{"formula": "amorphous Ga-Zn-O with Ga:Zn = 1:1", "case": "11 O atoms (those within 4 Å of the defect) at an O vacancy (charge 0; the missing O was bonded to 2 Ga and 1 Zn; nearest metals Ga at 1.7 Å, Zn at 1.9 Å, Ga at 2.9 Å, Ga at 3.0 Å and Ga at 3.6 Å)", "xc": "r²SCAN", "remark": "not checked against measurements; a learned potential made the glass; includes a lasting rearrangement of the glass", "mean initial-state O 1s binding-energy shift (relative to the same atoms without the defect) [eV]": 0.11}
{"formula": "amorphous In-Zn-O with In:Zn = 5:1", "case": "12 O atoms (those within 4 Å of the defect) at interstitial H (charge -1; as H on metal; nearest metals In at 1.8 Å, In at 1.9 Å, In at 2.1 Å, Zn at 3.1 Å and In at 3.4 Å)", "xc": "r²SCAN", "remark": "not checked against measurements; a learned potential made the glass; the structure isn't a minimum in HSE06; usually not the lowest form at this charge; without the cell's charged background, about 0.2 eV higher per unit of positive charge", "mean initial-state O 1s binding-energy shift (relative to the same atoms without the defect) [eV]": -0.14}
{"formula": "amorphous In-Zn-O with In:Zn = 2:1", "case": "12 O atoms (those within 4 Å of the defect) at an O vacancy (charge +2; the missing O was bonded to 3 In; nearest metals In at 1.9 Å, In at 2.2 Å, In at 2.5 Å, In at 3.0 Å and In at 3.2 Å)", "xc": "r²SCAN", "remark": "not checked against measurements; a learned potential made the glass; without the cell's charged background, about 0.2 eV higher per unit of positive charge", "mean initial-state O 1s binding-energy shift (relative to the same atoms without the defect) [eV]": 0.04}
{"formula": "amorphous InGaZnO4", "case": "13 O atoms (those within 4 Å of the defect) at an O vacancy holding one H (charge -1; as H on metal; the missing O was bonded to 1 In, 2 Ga and 1 Zn; nearest metals Zn at 1.9 Å, Ga at 1.9 Å, In at 2.5 Å, Ga at 2.9 Å and Ga at 3.1 Å)", "xc": "r²SCAN", "remark": "not checked against measurements; a learned potential made the glass; it may ionize in a larger cell; metals trap two of the electrons, and in HSE06 such forms are almost never as stable as charge +1; includes a lasting rearrangement of the glass; without the cell's charged background, about 0.2 eV higher per unit of positive charge", "mean initial-state O 1s binding-energy shift (relative to the same atoms without the defect) [eV]": -0.03}
{"formula": "amorphous Ga-Zn-O with Ga:Zn = 1:5", "case": "9 non-hydroxyl O atoms (those within 4 Å of the defect) at interstitial H (charge -1; as a hydroxyl; nearest metals Zn at 2.4 Å, Zn at 2.5 Å, Zn at 2.5 Å, Zn at 2.6 Å and Ga at 2.8 Å)", "xc": "r²SCAN", "remark": "not checked against measurements; a learned potential made the glass; metals trap two of the electrons, and in HSE06 such forms are almost never as stable as charge +1; includes a lasting rearrangement of the glass; without the cell's charged background, about 0.2 eV higher per unit of positive charge", "mean initial-state O 1s binding-energy shift (relative to the same atoms without the defect) [eV]": 0.09}
{"formula": "amorphous Al2O3 film on amorphous In3GaZn2O8", "case": "model's 10 O atoms bonded to four Al in the amorphous Al2O3 in a stack", "xc": "PBEsol on HSE06 geometries", "remark": "atoms' shifts narrowly missed their lab check; one small model of the interface", "mean initial-state O 1s binding-energy shift (relative to the mean line inside the amorphous Al2O3) [eV]": 0.36, "lowest initial-state O 1s binding-energy shift (relative to the mean line inside the amorphous Al2O3) [eV]": -0.01, "highest initial-state O 1s binding-energy shift (relative to the mean line inside the amorphous Al2O3) [eV]": 1.08}
{"formula": "amorphous oxide with a metal composition of In:Ga:Zn = 1:3:6", "case": "12 O atoms (those within 4 Å of the defect) at an O vacancy (charge 0; the missing O was bonded to 1 Ga and 3 Zn; nearest metals Zn at 1.4 Å, Ga at 1.6 Å, Zn at 2.4 Å, Zn at 2.6 Å and Zn at 3.3 Å)", "xc": "r²SCAN", "remark": "not checked against measurements; a learned potential made the glass; includes a lasting rearrangement of the glass", "mean initial-state O 1s binding-energy shift (relative to the same atoms without the defect) [eV]": -0.11}
{"formula": "amorphous oxide with a metal composition of In:Ga:Zn = 4:1:1", "case": "11 O atoms (those within 4 Å of the defect) at interstitial H (charge -1; as H on metal; nearest metals In at 1.9 Å, In at 2.0 Å, In at 2.7 Å, In at 2.9 Å and In at 3.5 Å)", "xc": "r²SCAN", "remark": "not checked against measurements; a learned potential made the glass; usually not the lowest form at this charge; without the cell's charged background, about 0.2 eV higher per unit of positive charge", "mean initial-state O 1s binding-energy shift (relative to the same atoms without the defect) [eV]": -0.11}
{"formula": "amorphous oxide with a metal composition of In:Ga:Zn = 2:1:2", "case": "15 O atoms (those within 4 Å of the defect) at an O vacancy holding one H (charge +1; as H on metal; the missing O was bonded to 2 In and 1 Ga; nearest metals In at 2.0 Å, Ga at 2.0 Å, In at 2.1 Å, Ga at 3.2 Å and Zn at 3.6 Å)", "xc": "r²SCAN", "remark": "not checked against measurements; a learned potential made the glass; includes a lasting rearrangement of the glass; without the cell's charged background, about 0.2 eV higher per unit of positive charge", "mean initial-state O 1s binding-energy shift (relative to the same atoms without the defect) [eV]": 0.05}
{"formula": "amorphous oxide with a metal composition of In:Ga:Zn = 3:2:1", "case": "15 non-hydroxyl O atoms (those within 4 Å of the defect) at interstitial H (charge +1; as a hydroxyl; nearest metals Ga at 2.2 Å, Ga at 2.4 Å, Zn at 2.5 Å, In at 3.0 Å and In at 3.0 Å)", "xc": "r²SCAN", "remark": "not checked against measurements; a learned potential made the glass; without the cell's charged background, about 0.2 eV higher per unit of positive charge", "mean initial-state O 1s binding-energy shift (relative to the same atoms without the defect) [eV]": 0.14}
{"formula": "amorphous In-Ga-Zn oxide (In:Ga:Zn = 1:2:1)", "case": "20 O atoms (those within 4 Å of the defect) at an O vacancy with one H 3.9 Å away (charge -1; as H on metal; the missing O was bonded to 2 Ga and 1 Zn; the metals nearest to the vacant site are Ga at 1.3 Å, Ga at 2.1 Å, In at 2.1 Å, Ga at 3.3 Å and Ga at 3.4 Å)", "xc": "r²SCAN", "remark": "not checked against measurements; a learned potential made the glass; metals trap two of the electrons, and in HSE06 such forms are almost never as stable as charge +1; without the cell's charged background, about 0.2 eV higher per unit of positive charge", "mean initial-state O 1s binding-energy shift (relative to the same atoms without the defect) [eV]": -0.14}
{"formula": "amorphous In-Ga-O with In:Ga = 2:1", "case": "10 non-hydroxyl O atoms (those within 4 Å of the defect) at interstitial H (charge -1; as a hydroxyl; nearest metals In at 2.6 Å, In at 2.6 Å, In at 2.6 Å, Ga at 2.8 Å and In at 2.9 Å)", "xc": "r²SCAN", "remark": "not checked against measurements; a learned potential made the glass; it may ionize in a larger cell; metals trap two of the electrons, and in HSE06 such forms are almost never as stable as charge +1; without the cell's charged background, about 0.2 eV higher per unit of positive charge", "mean initial-state O 1s binding-energy shift (relative to the same atoms without the defect) [eV]": -0.38}
{"formula": "amorphous Ga-Zn-O with Ga:Zn = 2:1", "case": "14 non-hydroxyl O atoms (those within 4 Å of the defect) at interstitial H (charge -1; as a hydroxyl; nearest metals Ga at 2.4 Å, Zn at 2.4 Å, Zn at 2.5 Å, Ga at 3.0 Å and Ga at 3.4 Å)", "xc": "r²SCAN", "remark": "not checked against measurements; a learned potential made the glass; metals trap two of the electrons; includes a lasting rearrangement of the glass; without the cell's charged background, about 0.2 eV higher per unit of positive charge", "mean initial-state O 1s binding-energy shift (relative to the same atoms without the defect) [eV]": 0.09}
{"formula": "amorphous Ga-Zn-O with Ga:Zn = 1:2", "case": "8 O atoms (those within 4 Å of the defect) at interstitial H (charge -1; as H on metal; nearest metals Zn at 1.7 Å, Zn at 1.8 Å, Zn at 2.7 Å, Zn at 3.0 Å and Zn at 3.3 Å)", "xc": "r²SCAN", "remark": "not checked against measurements; a learned potential made the glass; usually not the lowest form at this charge; includes a lasting rearrangement of the glass; without the cell's charged background, about 0.2 eV higher per unit of positive charge", "mean initial-state O 1s binding-energy shift (relative to the same atoms without the defect) [eV]": -0.01}
{"formula": "amorphous oxide with a metal composition of In:Ga:Zn = 1:4:1", "case": "12 non-hydroxyl O atoms (those within 4 Å of the defect) at interstitial H (charge -1; as a hydroxyl; nearest metals Ga at 2.4 Å, In at 2.7 Å, Ga at 3.0 Å, Ga at 3.3 Å and Ga at 3.4 Å)", "xc": "r²SCAN", "remark": "not checked against measurements; a learned potential made the glass; metals trap two of the electrons, and in HSE06 such forms are almost never as stable as charge +1; includes a lasting rearrangement of the glass; without the cell's charged background, about 0.2 eV higher per unit of positive charge", "mean initial-state O 1s binding-energy shift (relative to the same atoms without the defect) [eV]": 0.29}
{"formula": "amorphous In-Ga oxide (In:Ga = 1:1)", "case": "19 O atoms (those within 4 Å of the defect) at an O vacancy with one H 3.4 Å away (charge -1; as H on metal; the missing O was bonded to 3 In and 1 Ga; the metals nearest to the vacant site are In at 1.5 Å, In at 2.0 Å, Ga at 2.2 Å, In at 3.3 Å and Ga at 3.6 Å)", "xc": "r²SCAN", "remark": "not checked against measurements; a learned potential made the glass; metals trap two of the electrons, and in HSE06 such forms are almost never as stable as charge +1; without the cell's charged background, about 0.2 eV higher per unit of positive charge", "mean initial-state O 1s binding-energy shift (relative to the same atoms without the defect) [eV]": -0.07}
{"formula": "amorphous In-Ga-Zn oxide (In:Ga:Zn = 2:1:1)", "case": "12 non-hydroxyl O atoms (those within 4 Å of the defect) at interstitial H (charge -1; as a hydroxyl; nearest metals Zn at 2.6 Å, Ga at 2.7 Å, In at 2.7 Å, In at 2.7 Å and Zn at 3.1 Å)", "xc": "r²SCAN", "remark": "not checked against measurements; a learned potential made the glass; it may ionize in a larger cell; metals trap two of the electrons, and in HSE06 such forms are almost never as stable as charge +1; without the cell's charged background, about 0.2 eV higher per unit of positive charge", "mean initial-state O 1s binding-energy shift (relative to the same atoms without the defect) [eV]": 0.01}
{"formula": "amorphous Ga-Zn-O with Ga:Zn = 5:1", "case": "12 O atoms (those within 4 Å of the defect) at an O vacancy (charge +2; the missing O was bonded to 3 Ga; nearest metals Ga at 2.2 Å, Ga at 2.5 Å, Ga at 2.6 Å, Ga at 3.1 Å and Zn at 3.1 Å)", "xc": "r²SCAN", "remark": "not checked against measurements; a learned potential made the glass; without the cell's charged background, about 0.2 eV higher per unit of positive charge", "mean initial-state O 1s binding-energy shift (relative to the same atoms without the defect) [eV]": 0.28}
{"formula": "amorphous oxide with a metal composition of In:Ga:Zn = 3:1:1", "case": "16 O atoms (those within 4 Å of the defect) at an O vacancy with one H 2.8 Å away (charge -1; as H on metal; the missing O was bonded to 3 In and 1 Ga; the metals nearest to the vacant site are Ga at 1.4 Å, In at 2.0 Å, In at 2.5 Å, In at 3.6 Å and Ga at 3.9 Å)", "xc": "r²SCAN", "remark": "not checked against measurements; a learned potential made the glass; metals trap two of the electrons, and in HSE06 such forms are almost never as stable as charge +1; without the cell's charged background, about 0.2 eV higher per unit of positive charge", "mean initial-state O 1s binding-energy shift (relative to the same atoms without the defect) [eV]": -0.01}
{"formula": "amorphous In-Zn-O with In:Zn = 1:3", "case": "10 O atoms (those within 4 Å of the defect) at an O vacancy (charge 0; the missing O was bonded to 1 In and 3 Zn; nearest metals Zn at 1.5 Å, Zn at 1.5 Å, In at 2.1 Å, Zn at 2.5 Å and Zn at 3.0 Å)", "xc": "r²SCAN", "remark": "not checked against measurements; a learned potential made the glass; it may ionize in a larger cell", "mean initial-state O 1s binding-energy shift (relative to the same atoms without the defect) [eV]": 0.04}
{"formula": "amorphous In-Ga-Zn oxide (In:Ga:Zn = 1:1:4)", "case": "10 non-hydroxyl O atoms (those within 4 Å of the defect) at interstitial H (charge -1; as a hydroxyl; nearest metals Zn at 2.5 Å, In at 2.6 Å, Zn at 2.9 Å, In at 2.9 Å and Zn at 3.4 Å)", "xc": "r²SCAN", "remark": "not checked against measurements; a learned potential made the glass; metals trap two of the electrons, and in HSE06 such forms are almost never as stable as charge +1; includes a lasting rearrangement of the glass; without the cell's charged background, about 0.2 eV higher per unit of positive charge", "mean initial-state O 1s binding-energy shift (relative to the same atoms without the defect) [eV]": -0.09}
{"formula": "amorphous In-Zn-O with In:Zn = 1:2", "case": "12 O atoms (those within 4 Å of the defect) at interstitial H (charge -1; as H on metal; nearest metals Zn at 1.8 Å, In at 2.0 Å, In at 2.1 Å, Zn at 2.9 Å and Zn at 2.9 Å)", "xc": "r²SCAN", "remark": "not checked against measurements; a learned potential made the glass; usually not the lowest form at this charge; includes a lasting rearrangement of the glass; without the cell's charged background, about 0.2 eV higher per unit of positive charge", "mean initial-state O 1s binding-energy shift (relative to the same atoms without the defect) [eV]": -0.02}
{"formula": "amorphous In-Ga-Zn oxide (In:Ga:Zn = 5:1:3)", "case": "10 O atoms (those within 4 Å of the defect) at an O vacancy (charge +2; the missing O was bonded to 2 In and 2 Zn; nearest metals In at 2.1 Å, Zn at 2.2 Å, In at 2.6 Å, Zn at 2.8 Å and In at 3.4 Å)", "xc": "r²SCAN", "remark": "not checked against measurements; a learned potential made the glass; without the cell's charged background, about 0.2 eV higher per unit of positive charge", "mean initial-state O 1s binding-energy shift (relative to the same atoms without the defect) [eV]": 0.26}
{"formula": "amorphous In-Zn-O with In:Zn = 1:5", "case": "11 non-hydroxyl O atoms (those within 4 Å of the defect) at interstitial H (charge -1; as a hydroxyl; nearest metals Zn at 2.3 Å, Zn at 2.3 Å, Zn at 2.5 Å, Zn at 2.5 Å and In at 2.6 Å)", "xc": "r²SCAN", "remark": "not checked against measurements; a learned potential made the glass; it may ionize in a larger cell; metals trap two of the electrons, and in HSE06 such forms are almost never as stable as charge +1; without the cell's charged background, about 0.2 eV higher per unit of positive charge", "mean initial-state O 1s binding-energy shift (relative to the same atoms without the defect) [eV]": 0.00}